First-principles data

barium strontium hafnium oxide (Ba2SrHf3O9) (P4/mmm) / DFT (r2SCAN) / V/N 14 Å³ per atom
strontium cerium copper oxide (SrCeCuO4) (I4mm), at a pressure of 15 GPa / DFT (PBE) / V/N 12 Å³ per atom
Ti5SnN6 (C2/m), +3% biaxial strain in the (001) plane / PET-MAD-S 1.6 (machine-learned potential) / V/N 10 Å³ per atom
cubic perovskite lead metastannate / PET-OMat-S (machine-learned potential) (remark: without LO-TO splitting) / maximum zone-center phonon frequency (no LO-TO splitting) 636 cm⁻¹
InBP2 (P-4m2) / DFT (r2SCAN) / formation enthalpy 0.0 eV/atom
hexagonal tungsten silicide (P6222), (10-10)-plane biaxial strain: +2.25%, cell clamped out of plane / B3LYP / calculated smallest valence-to-conduction band gap at the same k-point 1.449 eV
Zr2GeSiO8 (I-4), +2.4% axial strain in the [110] direction / rigid-ion Morse (force field) / V/N 10 Å³ per atom
NaCl-type tin antimonide, +1% (001) biaxial strain / DFT (PBEsol) / wavenumber of the lowest-lying optical phonon at the Brillouin zone centre (negative if imaginary) 70.64 cm⁻¹
Cs2VPbCl6 (Fm-3m) / PET-OMat-S (machine-learned potential) / bulk modulus 26 GPa
BaCaAsI (Pmm2), at the lattice parameters of BaCaPI / DFT (PBEsol) / conduction-band effective mass 0.32 m_e
niobium titanium oxide (NbTi3O8) (P2/m), +0.5% (010) biaxial strain / WC (remark: doubtful) / density of electronic states g(E) within roughly 0.4 eV on either side of the Fermi level 0.313 states/eV per atom
intermetallic CoPd (C2/m), +0.5% (100) biaxial strain / MEAM (force field) / strain energy E_s 1.049 meV atom⁻¹ / mean in-plane stress σ_∥ (positive = tensile) 2.560 GPa
iron cobalt zinc carbide (Fe3Co3Zn2C2) (P4mm) / PET-OMat-S (machine-learned potential) / formation enthalpy 0.0 eV/atom
barium ruthenium tantalum oxide (Ba2RuTaO6) (P4/mmm), +2% (001) biaxial strain / SCAN / magnetic moment per atom 0.0 μB per atom
cotunnite-type barium diiodide / DFT (PBE) (remark: without LO-TO splitting) / maximum zone-center phonon frequency (no LO-TO splitting) 99 cm⁻¹
barium lead zirconium oxide (BaPbZr2O6) (P4/mmm) / DFT (PBEsol) / a-axis length 4.168 angstrom / c lattice constant 8.330 angstrom / mass per unit volume 7.149 g cm⁻³ / mean nearest-neighbour (NN) spacing 2.251 angstrom / minimum first-shell distance around Pb 2.938 angstrom / longest Pb bond length in the first coordination shell 2.947 angstrom